Calculated properties

## monoclinic Au8Cd3 (C2/m, monoclinic)
r2SCAN results
formation energy per atom: -0.2 eV per atom